Calculated properties

We ran r2SCAN+rVV10 on orthorhombic AuGaS₂ in Ibam and found that its net magnetization is 0.00 μ_B/atom.
When Pt2TeSe4 in P21/m is calculated with r2SCAN+rVV10, the volume is 22.9 A^3/atom.
When tetragonal NiPt₅Sb in P4/mmm is calculated with DFT-r2SCAN, the E_f is -0.18 eV atom⁻¹.
We ran DFT-r2SCAN on the (112) surface of orthorhombic TaCuSi in Pnma and found that its surface energy is 2.10 J/m2.
We ran r2SCAN+U on monoclinic Zn₂CoMnO₄ in Pm and found that its maximum local moment m_max is 3.99 μ_B, its Js is 0.00 T and its energy of the lowest non-ferromagnetic order relative to the ferromagnetic state is -60 meV per magnetic atom.
We ran DFT-r2SCAN on rhombohedral Ni₃AuS₄ in R-3m and found that its E_f is -0.40 eV atom⁻¹.
When InGa2Ge3 in Amm2 is calculated with DFT-r2SCAN, the computed bandgap is 0.00 eV.
We ran DFT-r2SCAN on the (321) surface of tetragonal TaNb₄Fe₄Ge₄ in I4/m and found that its surface energy is 2.08 J/m2.
When MoSbO4 in Cc is calculated with a test of r2SCAN+U's magnetic order (no splitting calculated) (remark: not an altermagnet), the HSE06 mean altermagnetic band splitting is 0.000 eV.
We ran DFT-r2SCAN on the (100) surface of cubic NaFeCr₄S₈ in F-43m (remark: may be polar) and found that its surface energy is 0.58 J/m2.
When orthorhombic BaCaAuAs₂ in Cmc2₁ (no spin) is calculated with DFT-r2SCAN, the E_f is -0.95 eV atom⁻¹.
We ran r2SCAN+U+rVV10 on monoclinic Mn₂WO₇ in P2₁ (remark: the magnetic order is undecided) and found that its net magnetization is 0.07 μ_B/atom.
When triclinic Cu₃SnO₅ in P1 is calculated with HSE06+D3, the volume is 11.0 A^3/atom.
We ran DFT-r2SCAN on the (210) surface of CaCoH3 in Pm-3m and found that its surface energy is 1.32 J/m2.
We ran LDA against the same mixture relaxed again on tetragonal ordered MnHg₀.₅Cd₀.₅ in I4/mmm (compare: mixture) and found that its LDA energy relative to the mixture of competing phases is 478 meV/atom.
When orthorhombic PAt₃O₄ in Fdd2 is calculated with r2SCAN+rVV10, the theoretical density is 5.44 g/cc and the decomposition energy (negative if stable) is 27 meV/atom.
When HfCuAg2 in P4 is calculated with DFT-r2SCAN, the volume is 17.3 A^3/atom.
When orthorhombic SrY₂NiO₅ in P2₁2₁2₁ is calculated with r2SCAN+U, the maximum local moment m_max is 1.63 μ_B, the Js is 0.00 T and the energy of the lowest non-ferromagnetic order relative to the ferromagnetic state is -13 meV per magnetic atom.
When the (211) surface of tetragonal LiCa₄AuSi₂ in I4/mcm is calculated with DFT-r2SCAN, the workfunction is 2.56 eV.
When triclinic Al₂HfS₅ in P-1 (no spin) is calculated with r2SCAN+rVV10, the E_f is -1.38 eV atom⁻¹.
We ran DFT-r2SCAN on wurtzite mercury selenide and found that its E_f is -0.25 eV atom⁻¹. In experiments on HgSe (α, F-43m), the formation enthalpy is -58 kJ/mol (298 K, average of high-temperature measurements, third law vapour pressure).
When hexagonal Y₅C in P6₃/mmc is calculated with DFT-r2SCAN, the volume is 28.4 A^3/atom.
We ran r2SCAN+U on monoclinic NbWO₅ in P2/m and found that its E_f is -2.52 eV atom⁻¹.
We ran r2SCAN+rVV10 on trigonal Sc₂Sn₃N₄ in P3m1 and found that its theoretical density is 5.28 g/cc, its decomposition energy (negative if stable) is 54 meV/atom, its atomisation energy per atom is 5.18 eV atom⁻¹ and its DOS at the Fermi level is 0.17 per eV per atom.